crystal	space group	theory	remark	mixing energy relative to KTl2Br3 and KIn2Br3 in the Immm structure [meV per atom]
potassium thallium indium bromide K2TlIn3Br6	C2	revTPSS	doubtful: it includes the strain energy of another functional's geometry	0.136